First-principles data

the aqueous oxidation of the Ge-Se bond of GeH2(OH)-SeGeH3 (a cluster model of GeSe) by H2O2, 3 further explicit waters, etchant at 1 mol/L, multistep oxidation by ωB97M-V/C-PCM//B3LYP-D4 (remark: this method missed its lab check; B3LYP-D4 and ωB97M-V disagree, so the saddle may be misplaced; probably too high, as this functional overestimates saddles with a long O-O bond) → free energy of activation ΔG$_{act}$ (25 °C, max. rise from reactants or any prior minimum) 142.2 kJ mol⁻¹, log10 of the Eyring rate constant per bond (s⁻¹) at 25 °C and 1 M etchant -12.1
NH$_{3}$-assisted Sn-O hydrolysis step in aqueous etching of SnO$_{2}$ (modeled by the Sn(OH)$_{3}$-OSn(OH)$_{3}$ cluster), hydrolysis in 1 M etchant with 3 extra explicit solvent waters by PBE0-D3(BJ)/SMD//B3LYP-D4 (remark: this method missed its lab check; the metal has fewer neighbors than in many solids, so may react far more easily than its film; the metal may hold too few waters; ωB97M-V's barriers on metals are below measured ones; forms with a further bridge, which can be much lower, were left out) → free energy of activation ΔG$_{act}$ (25 °C, max. rise from reactants or any prior minimum) 44.6 kJ mol⁻¹, log10 of the Eyring rate constant per bond (s⁻¹) at 25 °C and 1 M etchant 5.0
the aqueous cleavage of the Si-N bond of Si(NHSiH3)(NH2)2-NH2 (a cluster model of silicon nitride) by HO2⁻ (keeping its O-O bond), 3 further explicit waters, etchant at 1 mol/L, associative path by ωB97M-V/C-PCM//B3LYP-D4 (remark: this method missed its lab check; ωB97M-V's Si-N barriers are far below those from measured etch rates) → free energy of activation ΔG$_{act}$ (25 °C, max. rise from reactants or any prior minimum) 44.7 kJ mol⁻¹, log10 of the Eyring rate constant per bond (s⁻¹) at 25 °C and 1 M etchant 5.0
HF$_{2}$⁻-induced cleavage of the In-O bond in the In(OH)$_{2}$(H$_{2}$O)-OZn(OH)(H$_{2}$O)$_{2}$ cluster model of an In, Ga, Zn or Sn oxide (e.g. IGZO or ITO), in aqueous solution, alternative path (not the lowest found) with the incoming ligand adding to the metal first, 3 extra explicit waters, 1 M etchant by ωB97M-V/C-PCM//B3LYP-D4 (remark: this method missed its lab check; the metal has fewer neighbors than in many solids, so may react far more easily than its film; the metal may hold too few waters; ωB97M-V's barriers on metals are below measured ones; forms with a further bridge, which can be much lower, were left out) → free energy of activation ΔG$_{act}$ (25 °C, max. rise from reactants or any prior minimum) 39.7 kJ mol⁻¹
aqueous reaction in which water splits the Si-O bond of the Hf-silicate cluster SiF$_{3}$-OHf(OH)$_{3}$, neat H₂O, associative path, 3 added explicit H₂O by ωB97M-V/SMD//B3LYP-D4 (remark: this method missed its lab check; the metal has fewer neighbors than in many solids, so may react far more easily than its film; the metal may hold too few waters; forms with a further bridge, which can be much lower, were left out) → free energy of activation ΔG$_{act}$ (25 °C, max. rise from reactants or any prior minimum) 45.1 kJ mol⁻¹, base-10 logarithm of the per-bond Eyring rate (s⁻¹) in neat water at 25 °C 4.9
aqueous acid hydrolysis with H$_{3}$O⁺ of the Hf–O bond of Hf(OSiH$_{3}$)$_{2}$(OH)–OSiH$_{3}$ (cluster model of Hf silicate), hydrolysis in 1 M etchant with 3 extra explicit solvent waters by LC-ωPBE-D3(BJ)/SMD//B3LYP-D4 (remark: this method missed its lab check; the metal has fewer neighbors than in many solids, so may react far more easily than its film; the metal may hold too few waters; ωB97M-V's barriers on metals are below measured ones; forms with a further bridge, which can be much lower, were left out) → free energy of activation ΔG$_{act}$ (25 °C, max. rise from reactants or any prior minimum) 57.8 kJ mol⁻¹, log10 of the Eyring rate constant per bond (s⁻¹) at 25 °C and 1 M etchant 2.7
aqueous oxidation of the Si-P bond of SiH2(OH)-PH2 (a cluster model of phosphorus-doped silicon) by H2O2 with HCl, +3 explicit H2O, [preassociated etchant] = 1 M, stepwise oxidation by ωB97M-V/SMD//B3LYP-D4 (remark: this method missed its lab check) → free energy of activation ΔG$_{act}$ (25 °C, max. rise from reactants or any prior minimum) 98.8 kJ mol⁻¹, log10(k$_{Eyring}$/s⁻¹) per bond at 25 °C with 1 mol/L pre-associated etchant -4.5
cleavage of the Si–N bond of SiF$_{2}$-NH in cyclic SiF$_{2}$NH(SiH$_{2}$NH), a cluster model for silicon nitride, by aqueous OH⁻, 3 extra explicit H2O, [etchant] = 1 M, associative pathway by r2SCAN-D4/SMD//B3LYP-D4 (remark: this method missed its lab check; ωB97M-V's Si-N barriers are far below those from measured etch rates) → free energy of activation ΔG$_{act}$ (25 °C, max. rise from reactants or any prior minimum) 33.3 kJ mol⁻¹, log10 of the Eyring rate constant per bond (s⁻¹) at 25 °C and 1 M etchant 7.0
Si-H bond oxidation by H$_{2}$O$_{2}$ together with HCl in water, with the Si(SiH$_{3}$)F$_{2}$-H cluster representing silicon, +3 explicit H2O, [preassociated etchant] = 1 M, stepwise oxidation by DLPNO-CCSD(T)/CBS//B3LYP-D4 plus ωB97M-V/SMD solvation (remark: this method missed its lab check) → free energy of activation ΔG$_{act}$ (25 °C, max. rise from reactants or any prior minimum) 100.8 kJ mol⁻¹, log10(k$_{Eyring}$/s⁻¹) per bond at 25 °C with 1 mol/L pre-associated etchant -4.9
Mo–O bond cleavage in MoO$_{2}$(OH)-OMoO$_{2}$OH (a cluster model of MoO$_{3}$) by HF together with H$_{3}$O⁺ in aqueous solution, 3 extra explicit H2O, [preassociated etchant] = 1 M, via initial coordination of the entering group to the metal by r2SCAN-D4/SMD//B3LYP-D4 (remark: this method missed its lab check; rough, as its top isn't a saddle; the metal has fewer neighbors than in many solids, so may react far more easily than its film; the metal may hold too few waters; ωB97M-V's barriers on metals are below measured ones; forms with a further bridge, which can be much lower, were left out) → free energy of activation ΔG$_{act}$ (25 °C, max. rise from reactants or any prior minimum) 34.4 kJ mol⁻¹, log10(k$_{Eyring}$/s⁻¹) per bond at 25 °C with 1 mol/L pre-associated etchant 6.8
O-O-bond-conserving cleavage of the Si-N bond of Si(NH$_{2}$)$_{2}$(OH)-NH$_{2}$ by anionic HO$_{2}$⁻ in water (cluster model of silicon nitride), 3 extra explicit H2O, [etchant] = 1 M, associative alternative to the lowest pathway found by r2SCAN-D4/SMD//B3LYP-D4 (remark: this method missed its lab check; ωB97M-V's Si-N barriers are far below those from measured etch rates) → free energy of activation ΔG$_{act}$ (25 °C, max. rise from reactants or any prior minimum) 39.2 kJ mol⁻¹
the aqueous cleavage of the Si-O bond of Si(OSiH3)(OH)2-OH (a cluster model of SiO2) by H2PO4⁻, 3 further explicit waters, etchant at 1 mol/L, an alternative to the lowest path found, associative path by LC-ωPBE-D3(BJ)/SMD//B3LYP-D4 (remark: this method missed its lab check) → free energy of activation ΔG$_{act}$ (25 °C, max. rise from reactants or any prior minimum) 42.5 kJ mol⁻¹